Formula, System, Method, Remark, ΔE_rxn (species adsorbed separately) [eV]
H transfer from CH3CH2OH* to iPr-amd* to form HiPr-amd* and CH3CH2O* on Co(0001), "HiPr-amd: N,N'-diisopropylacetamidine, iPr-amd: N,N'-diisopropylacetamidinate", optB88-vdW//rev-vdW-DF2, not checked against measurements, -0.45